According to PBEsol, the (10-10) face of Fe2P-type Pd₂Si (5.6 Å slab) has a surface energy of 1.8 J/m².
According to PBEsol, the Siᵢ⁰ defect in CoNiSi₄ [#123] (-1% biaxial strain in the (001) plane, 24-atom supercell) has a maximum change in position of a host atom of 0.111 Å.
According to HSE06@PBE, the (10-10) face of wurtzite SiGe (10.1 Å thick hydrogen-passivated film) has a theoretical minimum vertical band gap of 1.461 eV.
At the HSEsol level, W3MoSe4Te4 [Pm] shows a theoretical E_gap of 1.2 eV.